DFT results

Al$_{5}$BN$_{3}$Sb$_{3}$ [Cm, No. 8], at 3 GPa by r2SCAN meta-GGA -> average volume per atom 16 A^3/atom
Heusler Co$_{2}$ZnGe by DFT (PBE) -> average volume per atom 12 A^3/atom